Calculated properties

gas-phase dissociative ionization e⁻ + MoCl3(NMe2) → MoCl3 + NMe2⁺ (rearranged) + 2 e⁻ by CCSD(T)//ωB97X-D3(BJ) (remark: not checked against measurements) -> thermodynamic threshold (T = 0 K) 8.71 eV
gas-phase dissociative ionization e⁻ + Ge(OH)(Me-amd) → Ge(Me-amd)⁺ + OH + 2 e⁻, Me-amd: N,N'-dimethylacetamidinato by CCSD(T)//ωB97X-D3(BJ) (remark: not checked against measurements) -> thermodynamic threshold (T = 0 K) 9.89 eV